Simulation summary

triclinic MgAuF5 in P-1, triclinic
functional: GGA-PBEsol
bulk modulus: 34 GPa

tetragonal LaPtPb2Si in I4mm, tetragonal
functional: GGA-PBEsol
bulk modulus: 81 GPa

tetragonal Rb2GeBr4 in I4/mmm, tetragonal
functional: GGA-PBEsol
bulk modulus: 19 GPa

trigonal Sc4TiMnCo6 in P-3m1, trigonal
functional: PET-OMat-S (machine-learned potential)
bulk modulus: 126 GPa

monoclinic N (elemental nitrogen) in P2_1, monoclinic, P = 4 GPa
functional: r2SCAN+D3(BJ)
bulk modulus: 23 GPa
lab value: N (solid) at ambient pressure: bulk modulus = 1.2 GPa (isothermal)

orthorhombic CsLaCdS3 in Cmcm, orthorhombic
functional: PET-MAD-S 1.6+D3(BJ) (machine-learned potential)
bulk modulus: 26 GPa

tetragonal MgLi2SiS4 in I-42m, tetragonal
functional: GGA-PBEsol
bulk modulus: 46 GPa

orthorhombic C5H3At2N in Fmm2, orthorhombic
functional: r2SCAN+D3(BJ)
bulk modulus: 11 GPa

tetragonal Zn4SSe2Te in I-42m, tetragonal
functional: GGA-PBEsol
bulk modulus: 64 GPa

tetragonal TiTaRu2Si4 in P4mm, tetragonal
functional: PET-OMat-S (machine-learned potential)
bulk modulus: 135 GPa

tetragonal V2MoIr9 in P4/mmm, tetragonal
functional: SevenNet-0 (machine-learned potential)
bulk modulus: 307 GPa

NiCu4Ag4 in I4/mmm
functional: PET-OMat-S (machine-learned potential)
bulk modulus: 117 GPa